Simulation summary

Formula, Symmetry, Functional, "Minimum optical mode frequency at Γ from a machine-learning force field (MLFF, imaginary modes negative) [cm-1]", Maximum phonon frequency at Γ from a machine-learned interatomic potential (no NAC) [cm-1], MLIP-predicted frequency of the softest cell-doubling mode (negative for an unstable mode) [cm-1], "Frequency of the most unstable phonon mode with a machine-learned interatomic potential (negative, or 0 if all modes are stable) [cm-1]", Phonon ω_max (MLIP) [cm-1], Average phonon frequency from a machine-learning interatomic potential [cm-1]
NbNOF6, P-1, "a learned potential, harmonic, on a structure that the potential relaxed and DFT didn't", 44, 2396, 33, 0, 2399, 346